With MACE-MPA-0 (machine-learned potential), we obtain for RhIn3 in Cmcm a modulus of rigidity (Hill average) of 27.81 GPa, an isotropic Young's modulus in the Voigt–Reuss–Hill (VRH) scheme of 74.11 GPa, a relative energy vs. the P42/mnm polymorph of 35.33 meV atom⁻¹, a Poisson's ratio from the Hill-averaged bulk and shear moduli of 0.332, a longitudinal sound velocity vl (polycrystalline) of 3.549 km s⁻¹ and a vt (polycrystal) of 1.778 km s⁻¹. Calculations on Pt2Ni in Cmcm with MACE-MPA-0 (machine-learned potential) yield a modulus of rigidity (Hill average) of 74.26 GPa, an isotropic Young's modulus in the Voigt–Reuss–Hill (VRH) scheme of 201.6 GPa, a Poisson's ratio from the Hill-averaged bulk and shear moduli of 0.358, a longitudinal sound velocity vl (polycrystalline) of 4.389 km s⁻¹, a vt (polycrystal) of 2.066 km s⁻¹ and a Debye temperature (elastic) of 285.4 K. With PET-OMAD-S (machine-learned potential), we obtain for trilithium niobate in P2/c a modulus of rigidity (Hill average) of 54.76 GPa, an isotropic Young's modulus in the Voigt–Reuss–Hill (VRH) scheme of 137.2 GPa, a Poisson's ratio from the Hill-averaged bulk and shear moduli of 0.253, a longitudinal sound velocity vl (polycrystalline) of 6.438 km s⁻¹, a vt (polycrystal) of 3.701 km s⁻¹ and a Debye temperature (elastic) of 583.4 K. Calculations on Ca3PtPd8 in R-3m with PET-OMAD-S (machine-learned potential) yield a modulus of rigidity (Hill average) of 48.65 GPa, an isotropic Young's modulus in the Voigt–Reuss–Hill (VRH) scheme of 129.0 GPa, an elastic modulus C11 of 187.4 GPa, an elastic modulus C12 of 91.43 GPa, an elastic modulus C13 of 82.14 GPa and an elastic modulus C33 of 225.8 GPa. Calculations on CoPdS2 in P-6m2 with MACE-MPA-0 (machine-learned potential) yield a modulus of rigidity (Hill average) of 14.05 GPa, an isotropic Young's modulus in the Voigt–Reuss–Hill (VRH) scheme of 40.41 GPa, an elastic modulus C11 of 110.0 GPa, an elastic modulus C12 of 86.59 GPa, an elastic modulus C13 of 84.26 GPa and an elastic modulus C33 of 358.1 GPa. Calculations on NaTlGeF6 in F-43m with PET-MAD-S 1.6 (machine-learned potential) yield a modulus of rigidity (Hill average) of 16.39 GPa, an isotropic Young's modulus in the Voigt–Reuss–Hill (VRH) scheme of 42.54 GPa, an elastic modulus C11 of 61.15 GPa, an elastic modulus C12 of 22.05 GPa, an elastic modulus C44 of 14.57 GPa and a Poisson's ratio from the Hill-averaged bulk and shear moduli of 0.298. Calculations on dialuminum tritelluride in I41md with MACE-MPA-0 (machine-learned potential) yield a modulus of rigidity (Hill average) of 9.51 GPa, an isotropic Young's modulus in the Voigt–Reuss–Hill (VRH) scheme of 24.23 GPa, an elastic modulus C11 of 40.92 GPa, an elastic modulus C12 of 14.55 GPa, an elastic modulus C13 of 6.69 GPa and an elastic modulus C33 of 28.16 GPa. With PET-OMat-S (machine-learned potential), we obtain for Hf3Pt2NiSi3 in P3m1 a modulus of rigidity (Hill average) of 73.79 GPa, an isotropic Young's modulus in the Voigt–Reuss–Hill (VRH) scheme of 189.6 GPa, an elastic modulus C11 of 242.2 GPa, an elastic modulus C12 of 96.38 GPa, an elastic modulus C13 of 95.76 GPa and an elastic modulus C33 of 259.3 GPa.